First-principles data

compound; symmetry; system; functional; surface energy [J m-2]
Nb₄FeS₈; P6₃/mmc; (101̄0) slab, top layer a half layer of Nb, then 2 S, 2 S, FeNb₂, 2 S, 2 S, 2 Nb and 2 S; r2SCAN meta-GGA; 1.16
A15 trichromium silicide; -; (1 1 0) slab, top layer a half layer of Cr, then Cr and Si; r2SCAN meta-GGA; 2.71